DFT results

Li3PSO3 [Cm] by HSE06 => orientationally averaged effective hole mass (harmonic average) 2.061 mₑ
Ca2Zn2SiGe [P-6m2], (11-20) surface, 8.4 Å film by HSEsol => theoretical bandgap 0.66 eV
Sn3Ge2Si7 [Cm] by PBEsol => theoretical bandgap 0.00 eV
LiFeC2O6 [R-3] by r²SCAN (remark: not the ground state) => lattice parameter a 4.629 Å, length of lattice vector c 14.93 Å
CaScCuSe3 [P21/m] by HISS (remark: doubtful) => average electron effective mass 0.47 mₑ
W4MnCr7Ge2Si2 [Fmm2] by r²SCAN => average distance between Cr and its 14 nearest neighbours 2.752 Å
LaSnBi2 [P4/mmm], neutral He interstitial defect (He_i), relative to the pure elements, supercell of 32 atoms by PBEsol => E_form 1.48 eV
(001) PbAl2TiO6 surface [C2/c], 5.5 Å slab by r2SCAN+rVV10 => ionization potential (IP) 6.31 eV